Simulation summary

| formula | theory | valence-band edge of SnO2 above that of MnF2 [eV] | conduction-band edge of SnO2 above that of MnF2 [eV] |
|---|---|---|---|
| SnO2 (100)/MnF2 (100) interface, fit 2 | r2SCAN+rVV10 with HSE06 band edges | -1.01 | -2.97 |